Computed values

| Crystal | Space group | Case | Method | Remark | E_surf [J/m^2] |
|---|---|---|---|---|---|
| TaWMo | No. 42 | (100)-oriented surface, 7.9 Å thick | PBE | doubtful: it includes the strain energy of another functional's geometry | 3.53 |
| PdNiGe | No. 129 | (100)-oriented surface, 3.6 Å thick | PET-OMat-S (machine-learned potential) | - | 1.37 |
| TiS2 | I-42d | (110) surface, 9.6 Å film | PBEsol | doubtful: the cells may differ in a second way, such as a distortion that only some of them made, so their differences needn't come from the stated change | 0.00 |
| SrCaSbI | No. 123 | (110)-oriented surface, 16.5 Å thick | r²SCAN+D3(BJ) | - | 0.37 |
| AlPO4 | I-4 | (100) surface, 10.1 Å film | PET-OMat-S (machine-learned potential) | - | 1.06 |
| α-GeTe | R3m | (11-20) surface, 8.3 Å film | MACE-MPA-0 (machine-learned potential) | - | 0.23 |
| Mg3Zn2CdTe6 | No. 157 | (10-10)-oriented surface, 13.4 Å thick | MACE-MPA-0 (machine-learned potential) | - | 0.21 |
| ordered Hf0.5Ti0.5O2 | No. 7 | (010)-oriented surface, 9.9 Å thick | MACE-MPA-0 (machine-learned potential) | - | 1.24 |